According to DFT-r2SCAN, a random mixed crystal of MgₓCu₁₋ₓWO₄ (x = 0.75) in P2/c has a net spin moment of 0.00 μB/atom and a volume above Vegard's law of -0.6 %.
According to r2SCAN+U, a random alloy of LaTi0.625Y0.375O3 in Pnma has a net spin moment of 0.00 μB/atom and a volume above Vegard's law of 0.4 %.
At the r2SCAN+U level, a random mixed crystal of (NiₓMg₁₋ₓ)₂V₂O₇ (x = 0.875) in P2₁/c shows a net spin moment of 0.00 μB/atom.